Computed values

rev-vdW-DF2 predicts that an interstitial F atom beneath the NiSi<sub>2</sub>(111) surface with Si termination (F coverage 9.8 atoms/nm² (5 per cell), most weakly bound atom at its most stable site 2.58–5.16 Å below the surface, the rest staying adsorbed) has a h_F above the clean-surface top atomic plane of -5.43 Å, a distance from the fluorine atom to its nearest silicon neighbor of 2.32 Å, a distance from the fluorine atom to its nearest nickel neighbor of 2.73 Å, a distance d_F–F to the nearest neighbouring F of the overlayer of 7.34 Å and a Bader net atomic charge Q(F) of -0.90 e.

rev-vdW-DF2 gives the F in-diffusion saddle point for the Si termination of ZrSi<sub>2</sub>(021) (axes c < a < b, the most weakly bound atom of an adsorbed layer of 4.9 F atoms/nm² (3 per cell), with the others left on the surface, between its most stable site up to 2.58 Å deep and that 2.58 to 5.16 Å deep) (remark: the saddle leads to a state with another adatom moved) a h_F above the clean-surface top atomic plane of -3.26 Å, a distance from the fluorine atom to its nearest silicon neighbor of 1.74 Å, a distance from the fluorine atom to its nearest zirconium neighbor of 2.19 Å, a distance d_F–F to the nearest neighbouring F of the overlayer of 4.22 Å and a Bader net atomic charge Q(F) of -0.95 e.

rev-vdW-DF2 gives F at a subsurface interstitial site of the Si/Ti-terminated TiSi(210) surface (axes b < c < a, the most weakly bound atom of an adsorbed layer of 5.1 F atoms/nm² (5 per cell), with the others left on the surface, most stable site up to 2.15 Å deep) a h_F above the clean-surface top atomic plane of -1.59 Å, a distance from the fluorine atom to its nearest titanium neighbor of 2.11 Å, a distance from the fluorine atom to its nearest silicon neighbor of 2.38 Å, a distance d_F–F to the nearest neighbouring F of the overlayer of 3.82 Å and a Bader net atomic charge Q(F) of -0.87 e.